Computed values

According to r²SCAN+rVV10 with HSE06 band edges, Im-3m Fe(110) on P-4m2 AlInP2(100) [zincblende (110)] (remark: this method failed a lab check: a barrier's change between two metals on one substrate) has a ΦBn of 0.810 eV and a ΦBp of 1.38 eV. In experiments on Ni on HfO2, the Schottky barrier for electrons is 3.4 eV (ALD film on (100) Si, internal photoemission). At the r²SCAN+rVV10 with HSE06 band edges level, Ni (001) deposited on baddeleyite-structured HfO2 (−111) shows a ΦBn of 2.06 eV. At the r²SCAN+rVV10 with HSE06 band edges level, Ag (100) (Fm-3m)/LaN (100) (Fm-3m) (remark: this method failed a lab check: a barrier's change between two metals on one substrate) shows a ΦBn of -0.313 eV and a ΦBp of 0.955 eV. At the r²SCAN+rVV10 with HSE06 band edges level, Al (100) (Fm-3m)/Ca4Al6O13 (100) (I-43m) (remark: this method failed a lab check: a barrier's change between two metals on one substrate) shows a ΦBn of 1.90 eV and a ΦBp of 3.70 eV.